formula & space group & case & functional & remark & equilibrium activation energy of diffusion by Ti vacancies, from its most stable site (Ti-rich) [eV] & equilibrium activation energy of diffusion by Ti vacancies, from its most stable site (Si-rich) [eV] \\
\hline
Ti5Si3 & P6_3/mcm, hexagonal & solute Cr atoms, rich limits from the elemental reference phases or the onset of spontaneous vacancy formation, neglecting secondary compound phases & r²SCAN & this method missed its lab check & 5.95 & 4.64 \\